First-principles data

HSE06 hybrid DFT predicts that H interstitial near the amorphous Y2O3/amorphous SiO2 interface (on the a-Y2O3 side, 3.8 Å from interface 1, bonds: 1 O at charge +2, 3 Y at charge -1) (remark: one site in one model; a metastable level; includes a wider rearrangement of the stack; the H stays a proton, with its electrons on the stack's own atoms; not converged with the cell's size; its depth differs with its charge; this method missed its lab check; includes rebonding) has an optical (vertical) transition level ε_opt(0→-1) with respect to the valence band maximum of amorphous Y2O3 of 5.50 eV, a lattice relaxation energy following the vertical 0 → -1 transition of 3.21 eV, an optical (vertical) transition level ε_opt(-1→0) with respect to the valence band maximum of amorphous Y2O3 of -0.14 eV, a lattice relaxation energy following the vertical -1 → 0 transition of 2.43 eV and an offset ΔQ of the potential energy minima in the configuration coordinate diagram, 0/-1 of 15.1 amu^½ Å.

r²SCAN ΔSCF on r²SCAN+rVV10 geometries predicts that a C atom (in C2H3O2; bonded to 2 O and C) of reacted acetic acid (split into C2H3O2 (on Zn) and H (on F)) on fluorinated wurtzite ZnO(0001), with 5.6 bridging F per nm² (coverage 0.92 per nm²) (remark: not checked against measurements; the slab has an unscreened polarization field; other products may be lower; less sure, as electrons probably drifted into a level that the hole pulls down) has a C 1s core-electron binding energy shift (ΔCEBE) relative to C bound to 2 O and C in an isolated AcOH molecule of -1.36 eV and a ΔBE_final-state(C 1s) vs. C bonded to 2 O and C in AcOH(g) of -2.07 eV.

r2SCAN meta-GGA predicts that an O atom (bonded to 1 Ga and 3 Zn at 1.88 to 2.09 Å) in amorphous In-Ga-Zn oxide (In:Ga:Zn = 1:3:6) (defect-free, quenched sample 5) (remark: such values missed their lab check; a learned potential made the glass) has a nuclear quadrupole coupling constant C_Q of ¹⁷O of 2.86 MHz and an EFG asymmetry parameter η of 0.42.

rev-vdW-DF2 on r²SCAN+rVV10 geometries predicts that the reaction Ca-O + HF → Ca-F + H-O of one molecule with one Ca-O bond in vitreous CaMgSi2O6 (at one 2.45 Å bond picked for a low product, with the attacked Ca bonded to 5 O, and the leaving O to 1 Si, 1 Mg and 1 Ca at angles of 98° and 137° to the bond) (remark: the same calculation in r2SCAN+rVV10 missed its lab check on reaction energies; a learned potential made the glass; other bonds change too; the search is unsure in glasses with a metal; the molecule falls apart with no barrier) has a reaction energy ΔE referenced to the isolated molecule and the bare glass, negative if favorable of -1.57 eV.

r²SCAN+rVV10 predicts that acetic acid adsorbed on fluorinated α-Al2O3(0001), with 5.1 terminal F and 5.1 bridging F per nm² (molecularly adsorbed at 0.73 per nm²) (remark: a bond of the surface opens) has a shortest O(adsorbate)-Al(surface) bond length of 1.85 Å, a shortest H···F hydrogen-bond distance (adsorbate O-H donor) of 1.63 Å, a largest adsorption-induced change in C-O bond length of -0.064 Å, a largest adsorption-induced change in O-H bond length of 0.023 Å and a maximum adsorption-induced C–C bond length change of -0.018 Å.

r²SCAN ΔSCF gives a Cu_Ga-Te_As pair in zinc-blende gallium arsenide (charge -1, atom: Te with 1 Cu at 2.56 Å and 3 Ga at 2.64 Å, part of the defect) (remark: such values missed their lab check, which had only other elements; one k-point can split like atoms by about 0.3 eV) a Te 3d core-level shift with respect to Te_As in the +1 charge state of -0.76 eV, an initial-state contribution to the Te 3d core-level shift relative to substitutional Te on the As site in charge state +1 of -0.79 eV and a final-state relaxation contribution to the Te 3d BE shift (reference: Te on the As sublattice at charge +1) of 0.03 eV.

HISS gives the point defect Zn_Ge in rutile germanium dioxide in P42/mnm, no. 136 (spin magnetic moments of 1 and 0 μB in charge states -1 and -2, respectively) (remark: this method missed its lab check) a (1-/2-) CTL above the VBM of 1.28 eV and a (1-/2-) CTL below the CBM of 3.76 eV.

harmonic transition-state theory on r²SCAN+rVV10//rev-vdW-DF2 predicts that Al(CH3)3Cl* + TiCl3* -> Al(CH3)2Cl* + Ti(CH3)Cl3* on Al-terminated Al3Ti (110) (remark: the same calculation in rev-vdW-DF2 missed its lab check on barriers; an adsorbate has partly split; the path's real top is probably higher; only an estimate, as no saddle converged) has a log10 of the reverse rate constant in s⁻¹ at 300 °C, per site at unit coverages of 7.4.